| compound | space group | case | theory | remark | result |
|---|---|---|---|---|---|
| Li2CaAg2P2 | No. 166 | - | MS-B86bl | - | electronic DOS in a window of about ±0.2 eV centered on the Fermi energy 0.098 states/eV per atom |
| Ta10Nb | No. 12 | (0 0 1) surface, film 14.2 angstroms in thickness | HSE | - | electronic DOS in a window of about ±0.2 eV centered on the Fermi energy 0.924 states/eV per atom |
| Zr4SnSe10 | - | neutral Se-site vacancy (site 4 of 5) in a sheet, pure-element reservoirs, 30-atom supercell | r²SCAN+SOC | doubtful: it includes the strain energy of another functional's geometry | formation energy 1.20 eV |
| BaHo2PdO5 | No. 127 | - | MS-B86bl | - | total magnetic moment per atom 0.89 μB/atom |
| Ta2Ir2AlSb | No. 122 | - | LDA | doubtful | average electron effective mass 0.26 m₀ |
| Pu2Rh2In | No. 127 | (1 0 0) surface, film 11.1 angstroms in thickness | HSE | doubtful: it includes the strain energy of another functional's geometry | specific surface energy 1.14 J/m^2 |
| ordered In0.125Ga0.875P | No. 38 | neutral Ga-site vacancy (site 3 of 4), pure-element reservoirs, 32-atom supercell | LDA | doubtful: it includes the strain energy of another functional's geometry | formation energy 4.34 eV |
| Nb4Cr3 | No. 191 | - | PET-OMat-S (machine-learned potential) | - | C44 69.72 GPa; ω_max(Γ) of the simulation cell 306.1 1/cm; Poisson's ratio (Voigt–Reuss–Hill average) 0.334; longitudinal wave velocity of the polycrystalline aggregate 6.226 km/s; polycrystalline shear wave velocity 3.108 km/s; elastic Debye temperature θD 415.3 K |
| Ca2Pt3PdAl4 | No. 115 | neutral Pt-site vacancy (5-fold site), 30-atom simulation cell | r²SCAN | - | electronic DOS in a window of about ±0.4 eV centered on the Fermi energy 0.461 states/eV per atom |
| As2Se3 | No. 12 | Ti-for-As substitution (6-fold site), with 4.17% titanium | rVV10 | doubtful: a missing or small moment may come from starting with too little spin, or none | computed occupied-unoccupied gap 0.000 eV |
| ordered Hf0.125Ti0.875N | No. 65 | neutral Ti-site vacancy (site 3 of 4), pure-element reservoirs, 32-atom supercell | GGA-PBEsol | - | formation energy 3.44 eV |
| Hf4MoGe3 | I4/mcm | (101) surface, 7.0 Å film | HSE | - | workfunction 3.66 eV |
| Pd5Ag2CuAuSn3 | No. 8 | - | GGA-PBEsol | - | electronic DOS in a window of about ±0.4 eV centered on the Fermi energy 0.379 states/eV per atom; shear modulus (VRH average) 28.61 GPa; isotropic Young's modulus in the Voigt–Reuss–Hill (VRH) scheme 80.17 GPa; enthalpy of mixing ΔH_mix from the Imm2 end members Pd5Ag2Cu2Sn3 and Pd5Ag2Au2Sn3 -0.427 meV atom⁻¹; Poisson's ratio (Voigt–Reuss–Hill average) 0.401; longitudinal wave velocity of the polycrystalline aggregate 3.881 km/s |
| Fe2Pd8Al | C2/m | (001) surface, 11.6 Å film | GGA-PBEsol | - | workfunction 4.59 eV |
| GeBiTe3 | No. 11 | freestanding sheet, 1 layer thick | LDA | - | formation enthalpy -0.03 eV per atom |
| Mn2Fe10Pt2CoNi | Imm2 | - | BEEF-vdW | - | total magnetic moment per atom 2.30 μB/atom |
| Mg2TeO5 | No. 15 | neutral antisite Mg on the Te sublattice, pure-element reservoirs, 48-atom supercell | r²SCAN | - | formation energy 3.28 eV |
| Ta6GeSe11 | No. 189 | close dopant pair | SG4 | - | electronic DOS in a window of about ±0.4 eV centered on the Fermi energy 0.667 states/eV per atom |
| TiPt3Si6 | P3m1 | neutral Pt vacancy (site 1 of 3), 30-atom cell, from the pure elements | HSE | doubtful: it includes the strain energy of another functional's geometry | formation energy 2.68 eV |
| Mg2Ta2Ir3 | No. 166 | Ru-for-Ir substitution (11-fold site), 1 in every 12 substituted | GGA-PBEsol | - | energy of substitution 0.71 eV |
| La2OSe2 | No. 36 | (1 0 0) surface, film 4.2 angstroms in thickness | r²SCAN+rVV10 | - | valence band maximum below the vacuum level 6.04 eV |
| Mg2MnI6 | No. 162 | freestanding sheet, 2 ML | HSE | - | computed band gap Eg 3.89 eV |
| MgY2S4 | No. 36 | neutral Y-site vacancy (6-fold site), 28-atom simulation cell | r²SCAN | doubtful: the moment doesn't fit the electron count, so bands are partly filled on this k-mesh | net spin magnetic moment per cell 2.068 μB; highest spin magnetic moment among all atomic sites 0.420 μB |
| Pt2AuTe3 | No. 164 | (0001) surface, film 15.3 angstroms in thickness | optB88-vdW | - | workfunction 4.97 eV |